Simulation summary

Calculations on LiSnSb (F-43m) with DFT (PBE) yield a net spin moment of 0.00 μB per atom.
Calculations on K2 O7 Tl2 V2 (P-3m1) with DFT (r2SCAN) yield a net spin moment of 0.00 μB per atom.
With r²SCAN+rVV10, we obtain for lithium thioantimonite (R3c) a net spin moment of 0.00 μB per atom.
With r²SCAN+rVV10, we obtain for Ba2 Cl6 Zn1 (I4/mmm) a net spin moment of 0.00 μB per atom.
With r²SCAN+rVV10, we obtain for Cd1 Cl1 N1 O3 (Pnma) a net spin moment of 0.00 μB per atom.
With DFT (PBEsol), we obtain for LiBeSi (P63/mmc) a net spin moment of 0.00 μB per atom.
With DFT (r2SCAN), we obtain for CsNaO2 (P63/mmc) a net spin moment of 0.00 μB per atom.
Calculations on N1 Na1 O1 (P-1) with DFT (r2SCAN) yield a net spin moment of 0.00 μB per atom.
With optB86b-vdW, we obtain for copper(I) dicyanamide (Cmcm) a net spin moment of 0.00 μB per atom.
Calculations on B2 C1 Lu1 (R-3m) with DFT (r2SCAN) yield a net spin moment of 0.00 μB per atom.
With DFT (r2SCAN), we obtain for YThGa4 (P6/mmm) a net spin moment of 0.00 μB per atom.
With r²SCAN+D4, we obtain for Bi1 Br1 Cl2 (Cmcm) a net spin moment of 0.00 μB per atom.